Simulation summary

* Y2Sc2CdIn11 in I4mm, middle dopant pair: DFT (r2SCAN) shortest Cd···Cd pair distance d_min 4.518 Å
* Ca9Ag18Cd2Ga16 in Cm, middle pair: DFT (r2SCAN) shortest Cd···Cd pair distance d_min 4.180 Å
* Au8CdCu5Zn2 in P-1, middle pair: DFT (r2SCAN) shortest Cd···Cd pair distance d_min 4.139 Å
* CdIn7Se8 in Pm, middle dopant pair: r2SCAN+D3(BJ) shortest Cd···Cd pair distance d_min 4.068 Å
* Sr6Y3CdAg5 in C2/m, well-separated dopants: DFT (r2SCAN) shortest Cd···Cd pair distance d_min 5.659 Å
* ordered Mg1.75Cd0.25Rh in C2/m, two dopants in close proximity: DFT (r2SCAN) shortest Cd···Cd pair distance d_min 3.099 Å